Calculated properties

| formula | case | method | remark | ¹⁷O NMR quadrupolar coupling parameter C_Q [MHz] |
|---|---|---|---|---|
| amorphous InGaZnO4 of low density (4.75 g/cm³) | O atom (bonded to 2 In and 2 Zn at 1.99 to 2.40 Å), defect-free, quenched sample 5 | HSE06 on r²SCAN geometries | such values missed their lab check; a learned potential made the glass | 2.98 |
| a-In–Ga–Zn–O with cation ratio In:Ga:Zn = 1:1:4 | O atom (bonded to 2 In and 2 Zn at 1.96 to 2.20 Å), sample 4, generated by quenching, no defect introduced | r²SCAN with semicore states | such values missed their lab check; a learned potential made the glass; the sign means little, as η is near 1 | -2.42 |
| a-In–Ga–Zn–O with cation ratio In:Ga:Zn = 2:2:1 | O atom (bonded to 4 In; 2.95 Å from the defect) at interstitial H (charge +1; as a hydroxyl; nearest metals In at 2.4 Å, In at 2.6 Å, Ga at 2.7 Å, In at 3.1 Å and In at 3.3 Å) | HSE06 on r²SCAN geometries | such values missed their lab check; a learned potential made the glass; includes a lasting rearrangement of the glass | -2.21 |
| a-In–Ga–Zn–O with cation ratio In:Ga:Zn = 1:1:2 | O atom (bonded to 2 In and 2 Zn; 3.90 Å from the defect) at an O vacancy holding two H (charge +2; as one H on metal and a hydroxyl; the missing O was bonded to 3 In and 1 Zn; nearest metals Zn at 1.9 Å, In at 2.0 Å, In at 2.3 Å, In at 2.9 Å and Zn at 3.7 Å) | HSE06 on r²SCAN geometries | such values missed their lab check; a learned potential made the glass; the sign means little, as η is near 1 | -2.16 |